DFT results

## gas-phase dissociative electron attachment e⁻ + SiH(NEt2) → SiH⁻ + NEt2
PBE0-D3(BJ)//ωB97X-D3(BJ) results
remark: not checked against measurements
0 K thermochemical threshold energy: 2.54 eV

## pristine TiN(100), reaction [CH3O]* + Ru(PhEt)(Et-chd) → [CH3O]Ru(PhEt)* + Et-chd (Ru(PhEt)(Et-chd) = (1-ethyl-1,4-cyclohexadiene)(ethylbenzene)ruthenium) at a full inhibitor layer of trimethoxy(propyl)silane (bound by Si(nPr)(OMe)3 → SiC5H13O2* + CH3O*; 1.7 per nm²), less one molecule per cell,, 10 Pa gas pressure, 1.78 nm² cell
transition-state theory on optB88-vdW//r²SCAN+rVV10 results
remark: not checked against measurements; a spectator ligand has slipped on or left its metal; from a constrained structure, not a true saddle; the separated products may be too high; with estimated vibrations
log₁₀ of the net reaction rate per surface site (s⁻¹) at 150 °C, side reactions ignored: -24.2
log₁₀ of the net reaction rate per surface site (s⁻¹) at 250 °C, side reactions ignored: -19.4
log₁₀ of the net reaction rate per surface site (s⁻¹) at 350 °C, side reactions ignored: -16.3

## dissociation of an isolated SiHF2I molecule into SiHFI and F⁻ upon capture of a free electron
r²SCAN-D4//ωB97X-D3(BJ) results
remark: not checked against measurements
0 K thermochemical threshold energy: 3.21 eV

## low-density non-crystalline InGaZnO4 (mass density 4.75 g/cm³), O atom (bonded to 1 In and 2 Ga; 2.78 Å from the defect) at an O vacancy holding one H (charge +1; as H on metal; the missing O was bonded to 1 Ga and 3 Zn; nearest metals Ga at 1.7 Å, Zn at 2.0 Å, Zn at 2.3 Å, Zn at 2.6 Å and Ga at 3.8 Å)
LAK on r²SCAN geometries results
remark: such values missed their lab check; a learned potential made the glass
electric quadrupole coupling constant C_Q of the O-17 nucleus: 3.89 MHz